When Pd6NiAg2Sn3 (C2/m) is calculated with PBEsol, the ΔH_mix relative to Pd2NiSn (P4/mmm) and Pd2AgSn (P4/mmm) is 8.213 meV/atom.